transition-state theory on ωB97M-V//r2SCAN+rVV10 run on methylated amorphous SiO2 (a model of SiOCH), with 2.8 Si-CH3 and 1.4 OH per nm², reaction Ru(chd)(CO)3 → Ru(chd)(CO)2* + CO (Ru(chd)(CO)3 = tricarbonyl(1,3-cyclohexadiene)ruthenium) at a full inhibitor layer of acetic acid (bound by AcOH + OH* → C2H3O2* + H2O; 0.7 per nm²), 1.45 nm² cell, gas at 10 Pa (remark: not checked against measurements; an unconfirmed saddle; one patch of a glass that a learned potential made; the slab may have a lower form; with estimated vibrations) finished: Arrhenius activation energy referenced to the adsorbed state at 250 °C = 1.37 eV, lg(k/s⁻¹) for the reaction starting from the adsorbed state, 250 °C = 0.6, log10(k_rev/s⁻¹) at 250 °C = 9.9, lg of the reactive collision probability at the surface at 250 °C = -12.5
HSE06 ΔSCF on r2SCAN+rVV10 geometries run on amorphous InGaZnO4 with a surface OH density of 6.9 nm⁻², surface Zn atom (bonded to 4 O; 2.6 Å below the adsorbate-free surface's top heavy atom; one of 2 alike) beside reacted SiMe3Cl (split into C3H9Si (on O) and Cl (on In)), areal coverage of 0.86 per square nanometer (remark: its lab check passed, but had no case like this; one small patch, and a learned potential made the glass; the surface is metastable, as it has a lower form; its calibration, in a metal, may not carry over; other products may be lower) finished: Zn 2p3/2 binding energy (referenced to the vacuum level of the adsorbate-free surface, calibrated to one measured line) = 1026.25 eV
RPBE//rev-vdW-DF2 run on reaction Mo(C6H6)2(g) + 3 NH3(g) → Mo(s) + 9/2 C2H4(g) + 3 HCN(g) (remark: this method missed its lab check, putting depositions too far uphill) finished: reaction energy without zero-point or thermal corrections = 4.67 eV, reaction free energy at 200 °C with each gas at 1 bar = 1.04 eV, reaction free energy at 300 °C with each gas at 1 bar = 0.37 eV, reaction free energy at 400 °C with each gas at 1 bar = -0.29 eV
RPBE ΔSCF on r2SCAN+rVV10 geometries run on clean Ru(0001), surface Ru atom (bonded to 9 Ru, and to N of the adsorbate; 0.1 Å above the adsorbate-free surface's top heavy atom) beside intact adsorbed BuNH2, areal coverage of 0.99 per square nanometer (remark: its lab check passed, but had no case like this) finished: Ru 3d5/2 core-level binding energy (CLBE, Fermi-level reference, aligned to one measured peak) = 279.83 eV, ΔE_B(Ru 3d5/2) relative to the substrate line = -0.16 eV